formula & symmetry & system & method & remark & result & expt. \\
\hline
Cs2Sr2PAs & P4mm & -0.75% biaxial strain in the (001) plane & PET-OMAD-S (machine-learned potential) & - & energy relative to the unstrained cell 0.454 meV/atom; mean in-plane stress, positive in tension -0.253 GPa & - \\
Pd8Ni3Pt & P1 & -1.6% uniaxial strain along [100] & PET-OMat-S (machine-learned potential) & - & energy relative to the unstrained cell 0.945 meV/atom; uniaxial stress, positive in tension -1.333 GPa & - \\
Mn2FePb3 & Cmmm & on the lattice of Mn2FeSn3 & PBEsol+DMFT & - & largest lasting moment of a d shell in the paramagnet 2.518 μB; largest instantaneous moment of a d shell 2.928 μB & - \\
LaSb (lanthanum antimonide) & P63/mmc & - & RPA@r2SCAN & doubtful: it includes the strain energy of another functional's geometry & energy relative to the P4/mmm structure -174.3 meV/atom & - \\
Al5NAs2Sb2 & Cm & - & TPSS & - & density of states within about 0.2 eV of the Fermi level 0.077 states/eV per atom & - \\
MgBeZn2S4 & I-42m & - & hybrid DFT (HSE06) & - & calculated band gap 4.20 eV & - \\
GeSiO4 & Fdd2 & +1.5% uniaxial strain along [001] & vdW-DF-cx & - & calculated smallest direct gap 4.006 eV & - \\
TlCuO2 & P63/mmc & +3% biaxial strain in the (0001) plane, other dimensions held & DFT (PBEsol) & - & energy relative to the unstrained cell 13.44 meV/atom; mean in-plane stress, positive in tension 4.643 GPa & - \\
Cu2SiSe3 & Cmc21 & - & DFT-LDA & - & energy of formation -0.27 eV per atom & - \\
PtNiCu2Al6 & P3m1 & - & DFT (r2SCAN) & - & volume 14.7 Å³ per atom & - \\
NaNi2Ga & P63/mmc & - & SevenNet-l3i5 (machine-learned potential) & - & bulk modulus 49 GPa & - \\
SeO2 & P42/mbc & +6.75% shear strain between [110] and [001] & rev-vdW-DF2 & - & onset of strong absorption (10 per μm) 3.765 eV; reflectance at 589 nm 16.31 %; refractive index at 589 nm 2.355; extinction coefficient at 589 nm 0.000; refractive index at 193 nm 1.555; extinction coefficient at 193 nm 1.353 & unstrained SeO2 (P42/mbc): refractive index = 1.76 (at 589 nm) \\
YLu2Au3 & P4/mmm & - & DFT (PBEsol) & - & volume 21.5 Å³ per atom & - \\
SrCuO6I & P-31c & - & MACE-MPA-0 (machine-learned potential) & - & energy of formation -1.23 eV per atom & - \\
AgGe2P3 & Imm2 & - & DFT (PBEsol) & - & energy of formation 0.00 eV per atom & - \\
CoIn2 & Fm-3m & - & LDA+SOC & - & density of states within about 0.2 eV of the Fermi level 0.801 states/eV per atom & - \\
In2Ga4AlP7 & R3m & - & DFT (PBEsol) & - & hole mass (harmonic mean over directions) 0.244 m_e & - \\
C5H10N2O7P2 & P-1 & at 2 GPa & rVV10 & doubtful & mean electron mass 5.47 electron masses & - \\
B2 NiGa & Pm-3m & - & rSCAN & - & energy of formation -0.38 eV per atom & formation enthalpy = -0.47 eV/atom (B2) \\
ZrC12 & Fm-3m & - & hybrid DFT (HSE06) & - & density of states within about 0.4 eV of the Fermi level 0.333 states/eV per atom & - \\
Mg2PbH6 & P-31m & - & DFT (PBEsol) & without LO-TO splitting & top optical phonon 1211 cm⁻¹ & - \\
C6H8N10O10 & P-1 & +1% biaxial strain in the (001) plane & r2SCAN+D3(BJ) & - & mean electron mass 4.27 electron masses & - \\
Zn3Sb2 (trizinc diantimonide) & C2/m & - & OFR2 & doubtful: it includes the strain energy of another functional's geometry & energy of formation -0.01 eV per atom & Zn3Sb2 (phase not stated): formation enthalpy = -30.5 kJ/mol, or -0.0632 eV/atom (298 K) \\
Co3PtAl4 & Pmmm & - & DFT (PBEsol) & - & bulk modulus 195 GPa & - \\